Calculated properties

compound & space group & system & method & remark & result & experiment \\
\hline
berndtite (stannic sulfide) & P3̄m1, trigonal & (0001) biaxial strain, ε = +0.8% & GLLB-SC & - & calculated minimum direct band gap 2.612 eV & unstrained SnS2 (CdI2 type (C6), P-3m1): smallest direct gap = 2.88 eV (direct transition, optical absorption) \\
FePtAuNi & Pmmm, orthorhombic & - & PBE & - & volume 14 Å^3/atom & - \\
Ga₂AlAs₃ & Imm2, orthorhombic & (001) biaxial strain, ε = +1.6% & PBEsol & - & unit-cell parameter a 4.092 angstrom; lattice parameter b 12.27 angstrom; unit-cell parameter c 5.591 angstrom; volumetric mass density 4.630 g/cc; nearest-neighbor distance averaged over all atoms 2.474 angstrom; shortest bond length from Al to its first coordination sphere 2.471 angstrom & - \\
CoAgAl₂ & P4/mmm, tetragonal & cell parameters taken from CoCuAl₂ & PBEsol & - & magnetic moment per atom 0.1 Bohr magnetons per atom & - \\
CoPt₂NiSi₄ & Pm, monoclinic & cell parameters taken from CoPt₂NiGe₄ & r²SCAN+rVV10 & - & electronic density of states near the Fermi level (within about 0.2 eV) 0.342 states/eV per atom & - \\
ordered Sc₀.₅In₀.₅N & P3m1, trigonal & - & SevenNet-0 (machine-learned potential) & - & minimum optical phonon frequency ω_min at the Γ point (imaginary modes negative) 113.1 cm-1 & - \\
face-centered cubic gold & - & - & CHGNet 0.3.0 (machine-learned potential) & - & Voigt–Reuss–Hill shear modulus 7.73 GPa; Hill Young's modulus EH 22.64 GPa; second-order elastic constant C11 115.3 GPa; second-order elastic constant C12 103.4 GPa; second-order elastic constant C44 9.19 GPa; Poisson's ratio (Voigt–Reuss–Hill average) 0.465 & shear modulus = 27 GPa (polycrystal, pure, annealed), Young's modulus = 77 GPa (298 K, commercially pure), C11 = 192.3 GPa (fcc, 298 K), C12 = 157 GPa (fcc), C44 = 42 GPa (fcc), Poisson's ratio = 0.42 (fcc, as drawn) \\
LaMn₂Ge₂ & I4/mmm, tetragonal & opposite spins on successive (001) layers & PBEsol & - & calculated energy gap 0.0 eV & - \\
beta-tridymite SiO2 & P63/mmc & -3% uniaxial strain along [1-100], other dimensions held & PBEsol & - & E(ε) − E(0) 11.07 meV per atom; tension-positive uniaxial stress -6.985 GPa & - \\
half-Heusler TiNiSi & - & - & MACE-MPA-0 (machine-learned potential) & - & Voigt–Reuss–Hill shear modulus 70.73 GPa; Hill Young's modulus EH 182.0 GPa; second-order elastic constant C11 221.0 GPa; second-order elastic constant C12 102.5 GPa; second-order elastic constant C44 79.65 GPa; Poisson's ratio (Voigt–Reuss–Hill average) 0.286 & - \\
Mn₂Co₄GaPb & R3̄m, rhombohedral & - & PBE & - & magnetic moment per atom 1.1 Bohr magnetons per atom & - \\
alpha-germanium(II) telluride & - & - & GW (G₀W₀@PBE) & - & calculated energy gap 0.8 eV & optical gap = 0.5 eV \\
GeSi₂O₆ & C2, monoclinic & (100) biaxial strain, ε = +1.5% & HSE06@PBE & - & calculated energy gap 6.3 eV & - \\
ordered MgTe₀.₂₅Se₀.₇₅ & P4̄3m, cubic & - & PBEsol & - & minimum optical phonon frequency ω_min at the Γ point (imaginary modes negative) 64.56 cm-1; average ε∞ 5.002; direction-averaged n(0) 2.236; signed birefringence (nε − nω) 0.000 & - \\
Ru₂HgSi & P4/mmm, tetragonal & +2.4% axial strain along [110] at fixed cross-section & PBEsol & - & electronic density of states near the Fermi level (within about 0.2 eV) 1.101 states/eV per atom; average Fermi velocity 3.041 10⁵ m/s; tension-positive uniaxial stress 7.130 GPa & - \\
ScAl₂N₃ & P3m1, trigonal & (0001) biaxial strain, ε = +1% & PBEsol & - & unit-cell parameter a 3.225 angstrom; unit-cell parameter c 7.914 angstrom; volumetric mass density 3.284 g/cc; nearest-neighbor distance averaged over all atoms 1.929 angstrom; shortest bond length from N to its first coordination sphere 1.894 angstrom; d_max from N to its first coordination shell 2.129 angstrom & - \\
Y2Sc2InN5 & R3m & - & PET-OMat-S (machine-learned potential) & - & E_f -1.4 eV per atom & - \\
ordered Sr₀.₅Ca₀.₅TiO₃ & I4̄2m, tetragonal & - & r²SCAN+D3(BJ)-ATM & - & minimum optical phonon frequency ω_min at the Γ point (imaginary modes negative) -84.13 cm-1; average ε∞ 5.645; direction-averaged n(0) 2.376; signed birefringence (nε − nω) 0.011 & - \\
Zr4Al2CO & P-3m1 & - & SCAN & doubtful: it includes the strain energy of another functional's geometry & E_f -1.2 eV per atom & - \\
tin ditelluride & - & ultrathin sheet & PBEsol & - & nearest-neighbor distance averaged over all atoms 2.935 angstrom; thickness d from the bottommost to the topmost atom 3.557 angstrom; unit-cell parameter a 4.045 angstrom; mean bond length between the Te site and its 3 nearest neighbours 2.935 angstrom & - \\
ordered Hf₀.₅Ti₀.₅Si₀.₅Ge₀.₅O₄ & I4̄m2, tetragonal & cell parameters taken from HfZrSiGeO₈ & r²SCAN & - & calculated minimum direct band gap 3.182 eV & - \\
ordered Sn₀.₅Ge₀.₅O & P4/nmm, tetragonal & - & rev-vdW-DF2 & - & E_f -1.3 eV per atom & - \\
Ag₉In₂Sb & P2/m, monoclinic & - & PBEsol & - & electronic density of states near the Fermi level (within about 0.4 eV) 0.279 states/eV per atom & - \\
trilithium nitride & P6/mmm, hexagonal & uniaxially strained by +1% along [0001] & PBEsol+D3(BJ) & - & calculated energy gap 1.0 eV & unstrained Li3N (P6/mmm): band gap = 2.2 eV (300 K) \\
InGaTe2 & - & sheet & LDA & without LO-TO splitting & highest optical phonon frequency at Γ 256 cm-1 & - \\
CsTlHBr & P4mm, tetragonal & - & PBE+rVV10L & - & calculated minimum direct band gap 1.729 eV & - \\
AlGa3B4N4P4 & P-6m2 & - & optB88-vdW & doubtful: the gap is so narrow that the bands may be inverted & harmonic mean of the directional hole effective masses 0.241 m₀ & - \\
gallium monotelluride & - & ultrathin sheet & PBEsol & - & E_vac − E_VBM 5.4 eV & - \\
W₂Si₃C₅ & R3m, rhombohedral & uniaxially strained by -2% along [0001] & PET-OMAD-S (machine-learned potential) & - & volume 11 Å^3/atom & - \\
GeBi4Te7 & P-3m1 & +3.6% uniaxial strain along [11-20] & rev-vdW-DF2 & - & E(ε) − E(0) 6.278 meV per atom; tension-positive uniaxial stress 1.684 GPa & - \\
lead titanium oxide & P4mm, tetragonal & (100) biaxial strain, ε = +3.6% & LDA & without LO-TO splitting & highest optical phonon frequency at Γ 666 cm-1 & unstrained PbTiO3 (tetragonal, P4mm): highest zone-centre phonon = 794 cm⁻¹ (single crystal, A1(LO3) mode, Raman) \\
ordered Zn₀.₅Cd₀.₅Ge₀.₅Si₀.₅O₃ & R3, rhombohedral & uniaxially strained by +3% along [0001] & HSE06@PBE & - & calculated energy gap 4.0 eV & - \\